- (010) Na3Sr2CaSb2Bi surface [Amm2], 7.0 Å thin film: DFT-PBEsol electron affinity χ 2.68 eV
- (110) Ga2SnTe surface [I-42d], 10.9 Å thin film: DFT (LDA) electron affinity χ 4.14 eV
- MgCu2SiSe4 [I-42m], (100) surface, 11.3 Å film: DFT-HSE06 electron affinity χ 4.50 eV
- Al2Se3 (dialuminum triselenide), (110) slab, thickness ≈ 7 Å, S substituted for the outermost Se: HSEsol electron affinity χ 3.76 eV
- NiSb2O6 [P42/mnm], (100) surface, 4.7 Å film: DFT-r2SCAN electron affinity χ 6.20 eV
- YZnPS [R-3m], ultrathin sheet, 1L: r²SCAN+D3(BJ)-ATM electron affinity χ 5.01 eV
- InAlS3 [C2/m], sheet, 1 layer: HISS+SOC electron affinity χ 4.88 eV
- WAlN2 [P3m1], (11-20) surface, 4.5 Å film: DFT-HSE06 electron affinity χ 3.14 eV
- BiSbS3 [C2/m], ultrathin sheet, 1L: vdW-DF2 electron affinity χ 5.51 eV
- NaMg2AlS4 [I-42m], (100) surface, 9.0 Å film: DFT-r2SCAN electron affinity χ 3.59 eV
- (11-20) CdAlSbS surface [R3m], 10.6 Å thin film: DFT-HSE06 electron affinity χ 3.71 eV
- (010) Ga4P3Sb surface [Cm], 4.0 Å thin film: DFT-HSE06 electron affinity χ 3.43 eV
- ZnSe (zinc monoselenide) [Pmmn], (010) slab, 12.3 Å thin film: WC electron affinity χ 4.04 eV [expt.: ZnSe (F-43m): electron affinity = 3.9 eV]
- Cd3HgS4 [Pmn21], (010) surface, 14.3 Å film: DFT-HSE06 electron affinity χ 4.46 eV
- (010) PbCdSn2Te4 surface [C2/m], 4.4 Å thin film: rev-vdW-DF2 electron affinity χ 3.83 eV
- Ba2MgF6, (100) slab, thickness: approx. 8 Å, indexing: ordered cell, substitution: Br for outermost F: DFT (LDA) electron affinity χ 1.92 eV
- (110) LiHTe surface [Pmc2_1], 11.2 Å thin film: DFT-HSE06 electron affinity χ 2.27 eV
- (010) SnTaNbO6 surface [Cm], 5.8 Å thin film: DFT-PBEsol electron affinity χ 4.13 eV
- (110) SrSbS2I surface [P2_1/m], 16.8 Å thin film: HISS electron affinity χ 3.73 eV
- (110) SrScCuSSe2 surface [Cmcm], 3.7 Å thin film: DFT-HSE06 electron affinity χ 3.35 eV
- Li2PdI6, ultrathin sheet: DFT-PBEsol electron affinity χ 5.28 eV
- Cd2OSe [Cmc21], (110) surface, 3.6 Å film: DFT-r2SCAN electron affinity χ 3.80 eV
- CsRbBr2F2 [I4mm], (100) surface, 4.2 Å film: DFT-PBEsol electron affinity χ 2.45 eV
- (100) Cd5S4Te surface [I-4m2], 6.3 Å thin film: DFT-HSE06 electron affinity χ 3.77 eV
- MgSb2F8, V_F^× center (site 1 of 3) in a sheet, supercell of 33 atoms: DFT-HSE06 (remark: doubtful) electron affinity χ 2.45 eV
- CuAsO2 [P-1], ultrathin sheet, N = 3 layers: MS1 electron affinity χ 3.05 eV
- CuC2NH2Br [P-1], ultrathin sheet, N = 2 layers: r²SCAN+D3(BJ) electron affinity χ 3.67 eV
- (010) BeHgZnTe3 surface [Imm2], 6.4 Å thin film: DFT (LDA) electron affinity χ 3.93 eV
- (010) InGaS2 surface [P2_1/m], 5.5 Å thin film: vdW-DF3-opt1 electron affinity χ 3.68 eV
- CaO4Cl2, V_O^× center in a sheet, supercell of 28 atoms: DFT-PBEsol (remark: doubtful) electron affinity χ 1.96 eV
- InGaSSe2 [R3m], ultrathin sheet, 1L: r²SCAN+D3(BJ) (remark: doubtful) electron affinity χ 4.02 eV
- KBr3 (potassium tribromide) [P-1], (001) slab, 14.0 Å thin film: WC electron affinity χ 4.17 eV